- Cs2 I5 Pa1 S1 (I4mm): r2SCAN+rVV10 DOS effective mass md* of the conduction band 26 m₀, conduction band effective density of states Nc at room temperature 3.4e+21 cm^-3, energy difference between the first and second conduction bands 0.08 eV, hole eff. mass 1.4 m₀, density-of-states mass md* for holes 4.2 m₀, effective density of states in the valence band at room temperature 2.2e+20 cm^-3
- C13H12HgN8 (P-1): r2SCAN+rVV10 DOS effective mass md* of the conduction band 9.1 m₀, conduction band effective density of states Nc at room temperature 6.9e+20 cm^-3, energy difference between the first and second conduction bands 0.00 eV, hole eff. mass 16 m₀, density-of-states mass md* for holes 11 m₀, effective density of states in the valence band at room temperature 9.3e+20 cm^-3
- Cl2 I4 Np1 Rb2 (C2/m): r2SCAN+rVV10 DOS effective mass md* of the conduction band 11 m₀, conduction band effective density of states Nc at room temperature 8.9e+20 cm^-3, spacing of the two lowest conduction bands in the spin channel of the CBM 0.00 eV, hole eff. mass 1.6 m₀, density-of-states mass md* for holes 1.6 m₀, effective density of states in the valence band at room temperature 5.1e+19 cm^-3
- magnesium diselenite (Pbcn): r2SCAN meta-GGA DOS effective mass md* of the conduction band 1.4 m₀, conduction band effective density of states Nc at room temperature 4e+19 cm^-3, energy difference between the first and second conduction bands 0.45 eV, hole eff. mass 1.3 m₀, density-of-states mass md* for holes 1.8 m₀, effective density of states in the valence band at room temperature 5.9e+19 cm^-3